Calculated properties

compound  case  functional  remark  lowest segregation energy E_seg,min with respect to the most stable solute site in bulk Rh (negative if bound) [eV]
Al at the Σ11 (113)[1-10] STGB in fcc Rh  segregant areal density 1.19 nm^-2  GGA-PBEsol  the same calculation in r2SCAN missed its lab check  -0.13